DFT results

With r2SCAN, we obtain for the fault with slip vector ½ × 1/6[11-2] on (111) in a random fcc Cu0.917Ga0.083 alloy (without solute segregation) (remark: not checked against measurements) a GSFE of 156 mJ/m².
With PBEsol on r2SCAN geometries, we obtain for the midpoint of the slip by 1/6[11-2] on (111) in a random fcc Al0.917Ge0.083 alloy (without segregation) (remark: not checked against measurements) a GSFE of 128 mJ/m².
Calculations on the fault with slip vector ½ × 1/6[11-2] on (111) in a random fcc Ag0.917Sn0.083 alloy (without solute segregation) with RPBE on r2SCAN geometries (remark: not checked against measurements) yield a GSFE of 68.8 mJ/m².
Calculations on the fault with slip vector ½ × 1/6[11-2] on (111) in a random fcc Ag0.917Mg0.083 alloy (without solute segregation) with r2SCAN (remark: not checked against measurements) yield a GSFE of 98.2 mJ/m².
Calculations on the generalized stacking fault at half the 1/6[11-2] slip vector on (111) in gold (Fm-3m, No. 225) (short supercell) with r2SCAN (remark: not checked against measurements) yield a generalized stacking fault energy of 72.0 mJ/m².
With r2SCAN, we obtain for random bcc W0.667Ti0.333 at a shear displacement of b/2 on the (110) plane (b = 1/2[1-11]) (without solute segregation) (remark: not checked against measurements; this method probably overstates the magnetism) a GSFE of 1260 mJ/m².
Calculations on the generalized stacking fault at half the 1/6[11-2] slip vector on (111) in iridium (Fm-3m, No. 225) (short supercell) with RPBE on r2SCAN geometries (remark: not checked against measurements) yield a generalized stacking fault energy of 630 mJ/m².
Calculations on the fault with slip vector ½ × 1/6[11-2] on (111) in a random fcc Cu0.833Al0.167 alloy (without solute segregation) with RPBE on r2SCAN geometries (remark: not checked against measurements) yield a GSFE of 126 mJ/m².
Calculations on the fault with slip vector ½ × 1/6[11-2] on (111) in a random fcc Al0.917Ga0.083 alloy (without solute segregation) with PBEsol on r2SCAN geometries (remark: not checked against measurements) yield a GSFE of 144 mJ/m².
With RPBE on r2SCAN geometries, we obtain for the fault with slip vector ½ × 1/6[11-2] on (111) in a random fcc Al0.917Ag0.083 alloy (without solute segregation) (remark: not checked against measurements) a GSFE of 144 mJ/m².
Calculations on the GSF structure at u = ½ of 1/3[1-100] on the (0001) plane of hcp Ru0.833Ir0.167 (random alloy) (without solute segregation) with r2SCAN (remark: not checked against measurements) yield a GSFE of 968 mJ/m².
With r2SCAN, we obtain for the fault with slip vector ½ × 1/6[11-2] on (111) in a random fcc Au0.917Sn0.083 alloy (without solute segregation) (remark: not checked against measurements) a GSFE of 43.8 mJ/m².
Calculations on the fault with slip vector ½ × 1/6[11-2] on (111) in a random fcc Al0.917Cu0.083 alloy (without solute segregation) with r2SCAN (remark: not checked against measurements) yield a GSFE of 200 mJ/m².
Calculations on the midpoint of the slip by 1/3[1-100] on (0001) in a random hcp Ru0.917W0.083 alloy (without segregation) with PBEsol on r2SCAN geometries (remark: not checked against measurements) yield a GSFE of 949 mJ/m².
With RPBE on r2SCAN geometries, we obtain for the fault with slip vector ½ × 1/6[11-2] on (111) in a random fcc Al0.833Mg0.167 alloy (without solute segregation) (remark: not checked against measurements) a GSFE of 117 mJ/m².
With r2SCAN, we obtain for the midpoint of the slip by 1/6[11-2] on (111) in a random fcc Cu0.917Zn0.083 alloy (without segregation) (remark: not checked against measurements) a GSFE of 172 mJ/m².
With r2SCAN, we obtain for the generalized stacking fault at half the 1/3[1-100] slip vector on (0001) in ruthenium (P63/mmc, No. 194) (short supercell) (remark: not checked against measurements) a generalized stacking fault energy of 975 mJ/m².